low-cristobalite SiO2 (101) facet terminated by single silanols at 4.9/nm², C atom (bonded to 3 H and C; one of 5 alike) of intact adsorbed Ta(OEt)5, coverage 0.61 × 10¹⁴ cm⁻²; HSE06 ΔSCF on r²SCAN+rVV10 geometries (remark: its lab check passed, but had no case like this); C 1s core ionization energy (relative to the vacuum level of the surface with no adsorbate, calibrated using one experimental peak): 290.02 eV